First-principles data

## NaHSe in R3m, rhombohedral
GGA-PBEsol results
calculated band-gap energy: 2.40 eV

## ε-InSe, +1.12% shear strain between [1-100] and [0001]
HSE06+D3 results
mean nearest-neighbour distance: 2.639 Å
smallest first-neighbour distance of indium: 2.638 Å
maximum first-shell bond length around indium: 2.790 Å

## Y2Ir2Ga in Immm
r²SCAN results
ΔHf: -0.96 eV/atom

## BaLaZn2Ge2 in P-3m1, trigonal
r²SCAN results
ΔHf: -0.69 eV/atom

## AgMg2GaO4 in I-42m, tetragonal
SevenNet-0 (machine-learned potential) results
isotropic shear modulus μ (Hill approximation): 34.30 GPa
Hill-averaged Young's modulus: 93.03 GPa
elastic stiffness constant C11: 149.5 GPa
elastic stiffness constant C12: 99.48 GPa
elastic stiffness constant C13: 93.87 GPa
elastic stiffness constant C33: 112.8 GPa

## Au3PS4 in Pmn2_1, orthorhombic
HSEsol results
calculated band-gap energy: 2.03 eV

## Hf3VC4 in Pmmm
DFT-LDA results
N(E) within ~0.2 eV of EF: 0.325 states/eV per atom

## Be2ZnSe2Te in I-4m2, tetragonal
PET-OMat-S (machine-learned potential) results
ΔHf: -0.60 eV/atom

## Ta3MoW4 in Cmmm, orthorhombic
HSE results
remark: doubtful: it includes the strain energy of another functional's geometry
ΔHf: -0.09 eV/atom

## YPt2Sn in Fm-3m, cubic
HSE results
N(E) within ~0.2 eV of EF: 0.401 states/eV per atom
mean Fermi velocity ⟨vF⟩: 8.528 10⁵ m/s

## RhPt5 in Cmmm, orthorhombic, +1.5% biaxial strain in the (010) plane
r²SCAN results
cell length a: 3.972 Å
unit-cell parameter b: 11.53 Å
length of lattice vector c: 3.978 Å
calculated density: 19.66 g cm⁻³
mean nearest-neighbour distance: 2.751 Å
smallest first-neighbour distance of platinum: 2.751 Å

## Ni2AuAg in Fm-3m, cubic, on the lattice of Ni2AuSn
AM05 results
N(E) within ~0.2 eV of EF: 1.520 states/eV per atom
mean Fermi velocity ⟨vF⟩: 1.745 10⁵ m/s
spin polarisation in the vicinity of the Fermi level: -51.74 %
maximum atom-resolved spin moment: 0.232 μ_B

## TiWTaC3 in Imm2, orthorhombic
mBEEF results
remark: doubtful: it includes the strain energy of another functional's geometry
ΔHf: -0.47 eV/atom

## Mg2ZnO3 in Immm, +1.2% shear strain between [010] and [100]
GGA-PBEsol results
calculated band-gap energy: 2.79 eV

## MoCu2 in I4/mmm
PET-OMat-S (machine-learned potential) results
ΔHf: 0.17 eV/atom

## AlInWO6 in P312
HSE12+SOC results
bulk elastic modulus: 252 GPa

## NaLi2YSb2 in P-3m1, trigonal
HSE results
calculated band-gap energy: 0.33 eV

## AuSnSb in P3m1, trigonal, at 3 GPa
DFT-LDA results
volume per atom: 22.8 Å3/atom

## Sn3Ge4C in P3m1, trigonal, +2% uniaxial strain along [0001], other dimensions held
r²SCAN results
strain-induced change in total energy: 4.651 meV per atom
uniaxial stress (tension positive): 3.040 GPa

## KRbAg2O4 in Amm2
GGA-PBEsol results
electron effective mass m*: 1.27 mₑ

## Be2Zn in Fd-3m, cubic
SCAN results
volume per atom: 9.8 Å3/atom

## ordered FrBr0.75I0.25 in Cmmm, orthorhombic
GAM results
remark: doubtful: it includes the strain energy of another functional's geometry
ΔHf: -1.68 eV/atom

## wurtzite CdSe in P63mc, -1.5% biaxial strain in the (0001) plane
optB86b-vdW results
strain-induced change in total energy: 3.438 meV per atom
⟨σ∥⟩ (tension positive): -1.159 GPa

## Hf2NbAs in P4/mmm, tetragonal
PET-OMat-S (machine-learned potential) results
bulk elastic modulus: 129 GPa

## FrBaF3 in R3c
GGA-PBEsol results
calculated band-gap energy: 5.37 eV

## CdCu2GeTeSe3 in Cm, monoclinic
r²SCAN results
volume per atom: 24.4 Å3/atom

## RbAuSeO2 in C2/c, monoclinic
r²SCAN results
electron effective mass m*: 0.63 mₑ

## KLi2P in R-3m, rhombohedral
GGA-PBEsol results
remark: without LO-TO splitting
ω_max(Γ): 460 cm^-1

## Hf2TiNbN4 in P3m1, trigonal
r²SCAN results
calculated density: 10.58 g cm⁻³
mean nearest-neighbour distance: 2.203 Å
cell length a: 3.052 Å
length of lattice vector c: 10.78 Å
average distance from the Ti site to its 6 nearest neighbors: 2.185 Å

## LiYCl4 in C2/m, monoclinic, -1% uniaxial strain along [010]
r²SCAN+D3(BJ)-ATM results
volume per atom: 25.0 Å3/atom

## ordered Zr0.5Ti0.5Zn2 in F-43m, cubic
HSE results
total magnetic moment per atom: 0.45 μB/atom

## Ba2AlTaO6 in Fm-3m, cubic
QSGW results
calculated minimum direct band gap: 6.332 eV